- tetragonal Ti₂Ag (space group I4/mmm, No. 139), -1% uniaxial strain along [001]: EAM (force field) lowest optical phonon at the zone centre (negative if imaginary) 114.8 cm⁻¹
- H5NCl2 (space group Imm2), at 8 GPa: r²SCAN+D3(BJ) lowest optical phonon at the zone centre (negative if imaginary) 150.5 cm⁻¹
- cubic tricopper arsenide (space group Pm-3m, No. 221): PBEsol lowest optical phonon at the zone centre (negative if imaginary) -108.1 cm⁻¹
- rhombohedral Pt₂Au₃ (space group R-3m, No. 166), +1% biaxial strain in the (0001) plane: EAM (force field) lowest optical phonon at the zone centre (negative if imaginary) 29.05 cm⁻¹